Calculated properties

compound, symmetry, case, method, remark, result, measured
Mg2Ag, I4/mmm, "In substituting for Mg, 1 in 18", PET-MAD-S 1.6 (machine-learned potential), -, substitution energy -0.10 eV, -
tin disulfide(001), "Fd-3m, cubic", d_slab = 5.3 Å, HSE06@PBE, -, calculated band gap 2.08 eV, bulk SnS2 (P-3m1): band gap = 2.31 eV
WTiO4, I-4m2, -, r²SCAN, doubtful: it includes the strain energy of another functional's geometry, energy of formation -2.57 eV/atom, -
ordered CdSe0.2Te0.8(010), "R3m, rhombohedral", d_slab = 9.3 Å, GGA-PBEsol, -, electron affinity 4.08 eV, -
MoSi3C4, "P3m1, trigonal", "Si_Mo[0] center, 32-atom supercell, referenced to the pure elements", GGA-PBEsol, -, defect formation energy -1.08 eV, -
Co-Fe compound CoFe, "Cmmm, orthorhombic", "(010) slab, d_slab = 12.0 Å", RPBE, -, work function 4.52 eV, -
LaIn3, -, "(111) film, about 8 Å thick", rev-vdW-DF2, -, density of states within about 0.2 eV of the Fermi level 0.855 states/eV per atom, -
rock-salt cesium fluoride(110), -, d_slab = 4.3 Å, HSE, -, calculated band gap 5.78 eV, "bulk CsF (NaCl structure, Fm-3m): band gap = 9.8 eV"